Computed values

| formula | symmetry | functional | V/N [Å3/atom] |
|---|---|---|---|
| LaBiO2Se | P21/m | PBEsol | 20.6 |
| Ba2TiSnO6 | P4/mmm | GAM | 14.0 |